When adsorbed atomic Se on the (111) surface of Cu (Fm-3m) (unreconstructed, with the B step (close-packed, with a triangular microfacet), on the vicinal (332) surface with terraces 11.7 Å wide, one Se per 7.6 Å of step, with Se at the step, bonded to 2 Cu of the step's edge, 1 Cu of the step's foot and 2 Cu of the terrace) is calculated with GGA-PBEsol (remark: converged only to about 0.04 eV), the change in work function (Φ − Φ_clean) is 0.10 eV.